r²SCAN+rVV10 shifted to the HSE06 gap run on InAgGeSe4 [I-4] finished: refractive index at 589 nm (across c) = 3.21, refractive index at 589 nm (along c) = 3.16
r²SCAN shifted to the HSE06 gap with spin–orbit coupling run on AlBi2Se2BrCl4 [P-1] finished: refractive index at 589 nm (nearly perpendicular to the ab plane) = 2.61, refractive index at 589 nm (at 20° from a) = 3.02, refractive index at 589 nm (along b) = 3.53
r²SCAN+rVV10 shifted to the HSE06 gap run on beta-Se2Br2 finished: refractive index at 589 nm (along b) = 2.35, refractive index at 589 nm (at 12° from c) = 2.47, refractive index at 589 nm (at 18° from a) = 2.96
r²SCAN+rVV10 shifted to the HSE06 gap run on LiNH3I [Cmc2_1] finished: refractive index at 589 nm (along a) = 1.76, refractive index at 589 nm (along b) = 1.75, refractive index at 589 nm (along c) = 1.72
r²SCAN shifted to the HSE06 gap run on InNb3(PO4)6 [R3] finished: refractive index at 589 nm (across c) = 1.82, refractive index at 589 nm (along c) = 1.81
r²SCAN+rVV10 shifted to the HSE06 gap run on SrZnSbBr [R-3m] finished: refractive index at 589 nm (across c) = 3.12, refractive index at 589 nm (along c) = 2.86
r²SCAN+U shifted to the HSE06 gap run on AlCoCuO4 [P4_122] finished: refractive index at 589 nm (across c) = 3.24, refractive index at 589 nm (along c) = 2.87
r²SCAN+U shifted to the HSE06 gap run on BaCo3V2O10H2 [R-3m] finished: refractive index at 589 nm (across c) = 2.07, refractive index at 589 nm (along c) = 2.11
r²SCAN shifted to the HSE06 gap run on Pu2BiRb3O9 [P3m1] finished: refractive index at 589 nm (across c) = 2.65, refractive index at 589 nm (along c) = 2.63
r²SCAN shifted to the HSE06 gap run on K2(BF4)F2 [Cm] finished: refractive index at 589 nm (at 9° from c) = 1.35, refractive index at 589 nm (nearly perpendicular to the bc plane) = 1.35, refractive index at 589 nm (along b) = 1.53
r²SCAN+rVV10 shifted to the HSE06 gap run on Rb2TiSe2S [P-1] finished: refractive index at 589 nm (at 9° from a) = 2.06, refractive index at 589 nm (at 34° from b) = 2.35, refractive index at 589 nm (at 30° from c) = 2.41
r²SCAN shifted to the HSE06 gap run on TlPtS2O8 [C2/m] finished: refractive index at 589 nm (at 31° from a) = 1.88, refractive index at 589 nm (along b) = 1.92, refractive index at 589 nm (at 28° from c) = 1.93
r²SCAN+rVV10 shifted to the HSE06 gap run on C16H15NO4S [P-1] finished: refractive index at 589 nm (at 31° from c) = 1.64, refractive index at 589 nm (at 27° from a) = 1.90, refractive index at 589 nm (at 35° from b) = 1.96
r²SCAN+U shifted to the HSE06 gap run on Ca2Co2B2P4O16(OH)2·4H2O [P-1] finished: refractive index at 589 nm (at 55° from b) = 1.60, refractive index at 589 nm (at 35° from c) = 1.61, refractive index at 589 nm (at 13° from a) = 1.63
r²SCAN+rVV10 shifted to the HSE06 gap run on InBaSb [P3m1] finished: refractive index at 589 nm (across c) = 4.14, refractive index at 589 nm (along c) = 3.51
r²SCAN shifted to the HSE06 gap run on Ti2MgCaO6 [R3] finished: refractive index at 589 nm (across c) = 2.15, refractive index at 589 nm (along c) = 1.99
r²SCAN+U shifted to the HSE06 gap run on MoSnBiO6 [P4_2nm] finished: refractive index at 589 nm (across c) = 3.01, refractive index at 589 nm (along c) = 2.76
r²SCAN shifted to the HSE06 gap run on Na3B3O7H2 [Pnma] finished: refractive index at 589 nm (along a) = 1.54, refractive index at 589 nm (along b) = 1.47, refractive index at 589 nm (along c) = 1.55
r²SCAN shifted to the HSE06 gap with spin–orbit coupling run on BiSF [Pnma] finished: refractive index at 589 nm (along a) = 3.48, refractive index at 589 nm (along b) = 3.46, refractive index at 589 nm (along c) = 3.35
r²SCAN shifted to the HSE06 gap with spin–orbit coupling run on Bi2Sr3Na3Sb [P-62m] finished: refractive index at 589 nm (across c) = 4.22, refractive index at 589 nm (along c) = 3.55
r²SCAN shifted to the HSE06 gap run on NaYN4H8 [Cc] finished: refractive index at 589 nm (at 6° from c) = 1.67, refractive index at 589 nm (nearly perpendicular to the bc plane) = 1.71, refractive index at 589 nm (along b) = 1.71
r²SCAN shifted to the HSE06 gap run on Nb2Sr3O8 [R-3m] finished: refractive index at 589 nm (across c) = 1.92, refractive index at 589 nm (along c) = 1.95
r²SCAN shifted to the HSE06 gap run on HfLa2O5 [C2/c] finished: refractive index at 589 nm (nearly perpendicular to the ab plane) = 2.03, refractive index at 589 nm (along b) = 2.06, refractive index at 589 nm (at 5° from a) = 2.06
r²SCAN+rVV10 shifted to the HSE06 gap run on LuCmSe3 [Cmcm] finished: refractive index at 589 nm (along a) = 3.54, refractive index at 589 nm (along b) = 3.17, refractive index at 589 nm (along c) = 3.12